According to r2SCAN+rVV10, a Mg atom (bonded to 2 C, and to 2 Ru and 2 Al of the surface) of intact adsorbed MgCp2 on pristine RuAl (110) facet (adsorbed at a surface density of 1.00 × 10¹⁴ per cm²) (remark: partly dissociated, with a bond stretched by over 18%; at best metastable, as a reacted form is lower) has a magnesium–carbon bond length of 2.40 Å, a distance from Mg to the nearest surface Ru atom of 2.69 Å, a d_max(Mg–Ru) to the surface of 2.70 Å, an adsorbate–surface Mg–Al bond length of 3.01 Å and a height above the topmost non-hydrogen atom of the adsorbate-free surface of 2.2 Å.